amorphous InGaZnO4, O atom (neighbours Ga at 1.95 Å (which has 4 O), In at 2.12 Å (4 O), In at 2.18 Å (5 O), In at 2.41 Å (4 O); 2.93 Å from the defect) at an O vacancy (charge +1; the missing O was bonded to 2 In and 1 Ga; nearest metals In at 2.1 Å, In at 2.2 Å, Ga at 3.0 Å, In at 3.2 Å and Ga at 3.5 Å)
functional: LAK on r2SCAN geometries
remark: a learned potential made the glass; it may ionize in a larger cell; this form is never the stable one in HSE06
spin-up minus spin-down s-electron count in the atomic PAW sphere: 0.015 electrons
atomic p spin population (PAW sphere): 0.074 electrons